{"formula": "ordered W0.5Mo0.5O2", "case": "atomically thin sheet", "xc": "DFT-PBEsol", "theoretical band gap [eV]": 1.16}
{"formula": "monoclinic Ge3HfO8", "sg": "P2/m", "xc": "HSE06@PBE", "theoretical band gap [eV]": 3.42}